| crystal | symmetry | theory | bulk modulus [GPa] | lab value |
|---|---|---|---|---|
| wurtzite BeTe | P63mc | r²SCAN | 59 | BeTe (F-43m): bulk modulus 66.8 GPa |